First-principles data

B1 magnesium monoxide, H(i)–Sc(Mg) center, charge +1, spin 1/2, about C3v symmetry, nucleus: Mg with 6 O at 2.06 to 2.14 Å, 3.62 Å from the atom with the most spin, mean of 6 alike by r²SCAN on HSE06 geometries (remark: this charge is never the stable one; the isotropic part lacks core polarization) -> ²⁵Mg isotropic hyperfine coupling constant -0.81 MHz, b(²⁵Mg) = (A∥ − a)/2 -0.15 MHz